Computed values

We ran CCSD(T)//ωB97X-D3(BJ) on gaseous RuF(CO)3 (name: tricarbonylfluororuthenium) (remark: not checked against measurements) and found that its vertical ionization energy is 9.26 eV, its adiabatic ionization energy is 8.08 eV, its vertical electron affinity is 2.46 eV, its adiabatic electron affinity is 2.80 eV and its anion vertical detachment energy is 3.63 eV.
When gaseous GaH2(NH3) (name: amminedihydridogallium) is calculated with PBE0-D3(BJ)//ωB97X-D3(BJ) (remark: not checked against measurements), the vertical ionization energy is 6.61 eV, the adiabatic ionization energy is 5.61 eV, the adiabatic electron affinity (the anion is in loosely held pieces) is 0.67 eV and the anion vertical detachment energy (the anion is in loosely held pieces) is 1.68 eV.